At the HSE06 on r²SCAN+rVV10 geometries level, a bilayer of GaSe-type Ga2SeTe (Te-Ga-Ga-Se from the bottom) on SnSe2 in AbC BaaB stacking (site order bottom to top, uppercase = anion, coherently strained layers) (remark: not checked against measurements) shows a calculated bandgap energy of 0.25 eV.

At the PBEsol on HSE06 geometries level, the Ca$_{\mathrm{Al}}$-Cu$_{\mathrm{i}}$ complex in corundum (alumina) (charge +1, spin 1/2, about C1 symmetry, nucleus: Cu with 6 O at 1.86 to 2.03 Å and 2 Al at 2.23 to 2.27 Å, part of the defect and with the most spin) (remark: transition-metal guests' couplings missed their lab check; the orbital term is left out, and may be large) shows an axial hyperfine parameter b of copper-63 (A∥ = a$_{iso}$ + 2b) of 226 MHz.

At the DFT-HSE06 level, silver replacing beryllium in wurtzite beryllium oxide (No. 186) shows a zero-phonon line for electron capture in charge state 0 of 6.73 eV, a reorganization energy for electron capture by the q = 0 defect of 1.15 eV, an avg. phonon energy (e⁻ capture at q = 0) of 99 meV, a Huang–Rhys factor (lower bound) for electron capture in the 0 charge state of 11.6, a classical ΔE$_{b}$ for nonradiative electron capture at charge 0 of 6.74 eV and a PL peak position for radiative electron capture by the 0 charge state of 5.58 eV.

At the LC-ωPBE-D3(BJ)/SMD//B3LYP-D4 level, HF-mediated Si–O bond scission in the SiO$_{2}$ model cluster SiF$_{3}$-OSiH$_{3}$ in water (+1 explicit H2O, [etchant] = 1 M, associative route) (remark: this method missed its lab check; the change with temperature is unreliable) shows a decadic logarithm of the Eyring–Polanyi rate per bond in s⁻¹ at 80 °C with etchant at 1 mol dm⁻³ of 2.2.

According to HSE06 on r²SCAN geometries, an O atom (bonded to 4 Zn at 1.94 to 2.04 Å) in a-Ga-Zn-O (cation ratio Ga:Zn = 1:2) (quenched sample no. 5, free of defects) (remark: such values missed their lab check; a learned potential made the glass) has an electric quadrupole coupling constant C_Q of the O-17 nucleus of 4.82 MHz.

At the HSE06 on r²SCAN+rVV10 geometries level, perovskite BaTiO$_{3}$ with 2 Ba replaced by Ca and 2 Ti by Hf in a supercell of 8 formula units (one SQS supercell relaxed to zero stress, Cm symmetry) (remark: not checked against measurements) shows a calculated bandgap energy of 3.97 eV.

At the RPBE on r²SCAN geometries level, Cd in solid solution in hafnium carbide (No. 225) (rich limits from the elemental reference phases or the onset of spontaneous vacancy formation, neglecting secondary compound phases) (remark: not checked against measurements) shows an equilibrium E$_{a}$ for interstitial diffusion from the ground-state site, Hf-rich of 7.16 eV and an equilibrium E$_{a}$ for interstitial diffusion from the ground-state site, C-rich of 6.87 eV.

According to DFT-r2SCAN, an O atom (bonded to 3 Ga; 3.85 Å from the defect) (the higher in coupling of 2 such) at an O vacancy (charge +2; the missing O was bonded to 3 Ga; nearest metals Ga at 1.7 Å, Ga at 2.1 Å, Ga at 2.8 Å, Ga at 3.1 Å and Ga at 3.6 Å) in a-Ga$_{2}$O$_{3}$ (remark: such values missed their lab check; a learned potential made the glass; includes a lasting rearrangement of the glass) has an electric quadrupole coupling constant C_Q of the O-17 nucleus of 5.39 MHz and an electric-field-gradient (EFG) asymmetry η of 0.50.